First-principles data

With spin-polarised G₀W₀@r2SCAN, we obtain for CuSiO3 [Pmma] (start: r²SCAN) an energy of the lowest unoccupied d state above the CBM (G0W0 from r2SCAN) of 0.00 eV.